When Sn-site In (InSn) in rutile stannic oxide in P4_2/mnm, tetragonal (charge 0, spin 1/2, about Cs symmetry, nucleus: Sn with 6 O at 2.04 to 2.07 Å, 4.74 Å from the atom with the most spin) is calculated with DD-PBE0 on HSE06 geometries (remark: the isotropic part lacks core polarization), the isotropic ¹¹⁹Sn hyperfine coupling a is 11.6 MHz and the axial ¹¹⁹Sn hyperfine coupling b (A∥ = a + 2b) is 0.34 MHz.